Simulation summary

CuAg2C3N3Se2S in Cm by LDA → ΔHf 0.30 eV atom⁻¹
Cs₂H₂STe in Pm by HSE06 → lattice parameter a 5.148 angstrom, unit-cell edge length b 5.737 angstrom, unit cell dimension c 7.736 angstrom, density ρ 3.169 g/cm³, mean nearest-neighbour distance 2.151 angstrom, average Te nearest-neighbor distance 1.662 angstrom
Zn₂Mg₂STe₃ in Pmm2 by MS0 → electron effective mass 0.19 m₀
wurtzite ZnSe in P6₃mc, applied [112̄0]–[11̄00] shear of +3.6% by SevenNet-0 (machine-learned potential) → strain-induced change in total energy 2.035 meV atom⁻¹, shear stress 0.764 GPa
PbGa₂Mg₄Ba in P4/mmm by PET-OMAD-S (machine-learned potential) → compression modulus 38 GPa
HfSnS4 in P-3m1, +1.5% biaxial strain in the (0001) plane by r2SCAN+D3(BJ) → relative change in the (0001) interplanar spacing -0.863 %
InAgAt₄ in I4̄, -0.8% equibiaxial strain in (001) by r2SCAN0+SOC → calculated energy gap 2.04 eV
HgCd₃S₄ in P4̄3m by HSE06 → ΔHf -0.65 eV atom⁻¹
ZnCdSe₂ in P4̄m2, +2% biaxial (001) strain at constant perpendicular cell length by r2SCAN → strain-induced change in total energy 6.765 meV atom⁻¹, average in-plane stress (tensile positive) 2.271 GPa
Zn₃Cd₂Te₅ in R3m by PBEsol → electron effective mass 0.07 m₀
CuNi in P6̄m2 by r2SCAN → density of states within about 0.2 eV of the Fermi energy 0.821 states/eV per atom, average Fermi velocity 3.621 10⁵ m/s, unscreened plasma energy averaged over polarisation directions 5.634 eV, Drude ħω_p (ab-plane component) 5.987 eV, ωp ∥ c 4.851 eV, bulk resistivity × MFP, directional mean 6.686 10⁻¹⁶ Ω m²
Ag₂LaSrSi₂ in P3̄m1 by r2SCAN → c-axis resistivity–mean free path product 614.3 10⁻¹⁶ Ω m²
InRhHf₄ in P4/mmm, +2.4% equibiaxial strain in (001) by r2SCAN+rVV10 → density of states within about 0.2 eV of the Fermi energy 0.588 states/eV per atom
AlAgTi₆ in P6̄m2 by r2SCAN → density ρ 5.212 g/cm³, mean nearest-neighbour distance 2.830 angstrom, lattice parameter a 5.741 angstrom, unit cell dimension c 4.711 angstrom, average distance from the Al site to its 12 nearest neighbors 2.860 angstrom
Ta₃V in P4/mmm by HSE12 → calculated energy gap 0.00 eV
NiAs-type MgTe in P63/mmc by AM05 → static εr 19.1 [expt.: MgTe (β, wurtzite, P63mc): static permittivity 6.1]
InKSi₂O₆ in C2/c by PBEsol+D3 (remark: doubtful) → hole effective mass mh* harmonically averaged over directions 3.016 m₀
PbB₂SiO₆ in R3̄ by PBEsol → hole effective mass mh* harmonically averaged over directions 1.439 m₀, Voigt–Reuss–Hill shear modulus 65.77 GPa, Hill-averaged Young's modulus 171.0 GPa, c11 345.9 GPa, c12 93.20 GPa
Ga₂AgAsSe₂ in I4̄m2 by r2SCAN → calculated energy gap 0.33 eV
Ga₂In₃P₄Sb in R3m, +1.6% biaxial (0001) strain at constant perpendicular cell length by r2SCAN → calculated energy gap 0.00 eV
IrY₂Si in Amm2 by HSE06 → transverse sound velocity vt of the polycrystalline aggregate 2.156 km s⁻¹, Debye temperature (elastic) 257.4 K
Zn6S3Se2Te in P3m1, +1.5% biaxial strain in the (0001) plane by PBEsol (remark: without LO-TO splitting) → highest optical phonon frequency at Γ 323 cm⁻¹
GeSnS3Se in Pm by r2SCAN+D3(BJ) → atomic volume 22.1 Å3/atom
BaAu2 in P6/mmm, on the lattice of BaCu2 by PBEsol → mean nearest-neighbour distance 2.760 angstrom, average distance from the Au site to its 3 nearest neighbors 2.484 angstrom
SrAs2 in P21/m by PBEsol → density of states within about 0.2 eV of the Fermi energy 0.160 states/eV per atom
AgRhTi in C2/c by r2SCAN (remark: without LO-TO splitting) → highest optical phonon frequency at Γ 247 cm⁻¹
NbTa₂Si₂C₅ in P3m1 by r2SCAN → density ρ 7.540 g/cm³, mean nearest-neighbour distance 1.982 angstrom, lattice parameter a 3.234 angstrom, unit cell dimension c 13.88 angstrom, average distance from the Nb site to its 4 nearest neighbors 2.067 angstrom
Bi₆Mg₄O₁₃ in Amm2 by MACE-MPA-0 (machine-learned potential) → Voigt–Reuss–Hill shear modulus 29.24 GPa, Hill-averaged Young's modulus 73.62 GPa, VRH Poisson's ratio 0.259, polycrystalline P-wave velocity 3.558 km s⁻¹, transverse sound velocity vt of the polycrystalline aggregate 2.029 km s⁻¹, Debye temperature (elastic) 267.3 K
AlGa₂PAs₂ in P3m1, -0.75% equibiaxial strain in (0001) by r2SCAN → lattice parameter a 3.930 angstrom, unit cell dimension c 9.732 angstrom, density ρ 4.430 g/cm³, mean nearest-neighbour distance 2.401 angstrom, shortest center-to-vertex distance in the Ga coordination polyhedron 2.370 angstrom, maximum distance from Ga to its first-shell neighbors 2.444 angstrom
Al₄InSbAs₄ in Imm2, +1% equibiaxial strain in (001) by r2SCAN → lattice parameter a 4.186 angstrom, unit-cell edge length b 4.186 angstrom, unit cell dimension c 29.01 angstrom, density ρ 4.208 g/cm³, mean nearest-neighbour distance 2.519 angstrom, shortest center-to-vertex distance in the As coordination polyhedron 2.483 angstrom
CrAlO₂Cl₂ in Pmm2 by r2SCAN+D3(BJ) → ΔHf -2.34 eV atom⁻¹
Ba₂P₂O₇ in C2/m, using the Sr₂P₂O₇ cell parameters by DD-RSH-CAM → calculated Eg (direct) 9.110 eV